First-principles data

p(2×1)-O/Mo(110) (0.5 ML, threefold hollow), reacted F2 (split into 2 × F (on Mo)), coverage 0.89 per nm²
functional: r2SCAN on r2SCAN+rVV10 geometries
remark: other products may be lower
adsorbate-modified work function: 5.42 eV

intermediate in the aqueous cleavage of the Si-H bond of Si(BH3⁻)(SiH3)(OH)-H (a cluster model of silicon with boron) by F⁻, 3 further explicit waters, etchant at 1 mol/L, associative path; at this point: adduct
functional: B3LYP-D4/C-PCM
remark: continuum solvation is poor at so high a charge
d(Si–H) for the bond to the leaving group: 1.631 Å
Si–F bond distance (new bond): 1.881 Å
new bond–leaving group bond angle: 166 degrees

an O vacancy with added H near the interface of amorphous SiO2 on amorphous InGaZnO4, 5.6 Å into the amorphous SiO2 from interface 1
functional: r2SCAN meta-GGA
remark: one site in one model; not checked against measurements
H binding energy at fixed charge state q = +1 (free-atom reference, positive = bound): 4.26 eV
H binding energy with EF at the conduction band edge of a-InGaZnO4 (free-atom reference, positive = bound): 3.35 eV

gas-phase protolysis Si(CH3)3(N(CH3)2) + N2H4 → Si(CH3)3(NHNH2) + HN(CH3)2
functional: PBE0-D3(BJ)//ωB97X-D3(BJ)
remark: the same calculation in ωB97M-V missed its lab check on activation energies
activation enthalpy ΔH‡ at 298 K for the singlet pathway from isolated reactants: 115.5 kJ/mol

vacancy-compensated Ga-doped Pca2₁ Hf0.5Zr0.5O2, Ga on 6.25% of cation sites and vacancies on 1.56% of O sites, clamped to the polar phase's (001) plane at 0% biaxial strain, in its own lowest orientation, one quasi-random Hf15Zr15Ga2O63 cell
functional: r2SCAN+rVV10
effective coordination number of gallium: 5.0
average bond length lav of Ga: 1.965 Å
effective coordination number of hafnium: 6.7
average bond length lav of Hf: 2.128 Å
effective coordination number of zirconium: 6.5
average bond length lav of Zr: 2.136 Å

amorphous TiO2 film surface with an areal OH density of 4.1/nm², reaction MoCl5 → MoCl4* + Cl* at a full inhibitor layer of acetic acid (bound by AcOH + OH* → C2H3O2* + H2O; 4.1 per nm²), less one molecule per cell,, 1.46 nm² cell, gas at 10 Pa
functional: transition-state theory on HSE06-D3(BJ)//r2SCAN+rVV10
remark: not checked against measurements; one patch of a glass that a learned potential made; the product can fall back, so it assumes a further step that takes 1 s; with estimated vibrations
log10 of the site-normalised net rate (s⁻¹) at 250 °C, parallel reactions not considered: -6.8
log10 of the site-normalised net rate (s⁻¹) at 400 °C, parallel reactions not considered: -8.4
log10 of the site-normalised net rate (s⁻¹) at 550 °C, parallel reactions not considered: -9.4

aqueous etch step in which water, assisted by HF, cleaves the Si-Si bond of the Si cluster model Si(SiH3)(OH)2-SiH3, 3 further explicit waters, etchant at 1 mol/L, direct path with no adduct
functional: r2SCAN-D4/SMD//B3LYP-D4
remark: this method missed its lab check; the change with temperature is unreliable
log10 of the reaction rate per bond in 1/s from the Eyring equation at 80 °C with 1 M etchant: -2.2

aqueous oxidation of the Si-C bond of Si(OH)3-CH2SiH3 (a cluster model of SiC or SiCO) by H2O2 with F⁻, 3 further explicit waters, etchant at 1 mol/L, its parts already together, multistep oxidation
functional: PBE0-D3(BJ)/SMD//B3LYP-D4
remark: this method missed its lab check
Gibbs free energy of the reactant complex relative to the separated reactants at 25 °C: -3.4 kJ/mol
ΔG(INT) vs. separated reactants (adduct, 25 °C): 69.2 kJ/mol
Gibbs energy of the second transition state relative to the separated reactants (C-O forms, Si-C breaks, O-O breaks and H transfer, 25 °C): 144.2 kJ/mol
ΔG(separated reactants → product complex) at 25 °C: -300.7 kJ/mol